crystal & space group & method & total magnetic moment per atom [Bohr magnetons per atom] \\
\hline
Ba6PdN & C2/m & r²SCAN+rVV10 & 0.07 \\
BaLa$_{2}$MnS$_{5}$ & I4/mcm & r2SCAN meta-GGA & 0.00 \\
Ba2RhSn & R3m & r²SCAN+rVV10 & 0.00 \\
TiTa2O6 & P42/mnm & r2SCAN meta-GGA & 0.00 \\
LuV$_{2}$O$_{6}$ & P$\bar{1}$ & r²SCAN+U & 0.00 \\
La$_{2}$RuC & Immm & r²SCAN+rVV10 & 0.00 \\
AgPdZr$_{2}$F$_{11}$ & C2/m & r2SCAN meta-GGA & 0.00 \\
Fe$_{5}$O$_{7}$ & C2/m & r2SCAN meta-GGA & 0.00 \\